Compound	Case	Method	Remark	Oxygen K-edge photoabsorption cross section at peak 1 of 4 [Mb]	Peak absorption cross section at the oxygen K edge (2nd peak out of 4) [Mb]	Absolute height of the 3rd of 4 oxygen K-edge absorption peaks [Mb]	Photoabsorption cross-section σ at O K-edge peak 4 of 4 [Mb]
amorphous InGaZnO4 generated with a cooling rate of 270 K/ps	O atom (neighbours Ga at 1.85 Å (which has 4 O), Ga at 1.96 Å (4 O), Zn at 2.00 Å (4 O); 2.29 Å from the defect) at an O vacancy (charge +2; the missing O was bonded to 1 In, 1 Ga and 1 Zn; nearest metals In at 1.9 Å, Zn at 2.0 Å, Ga at 2.5 Å, Ga at 3.1 Å and Ga at 3.3 Å), 1 eV broadening, energy scale calibrated to ZnO's measured peak	r2SCAN with half a core hole	not checked against measurements; a learned potential made the glass	1.45	1.07	0.60	0.50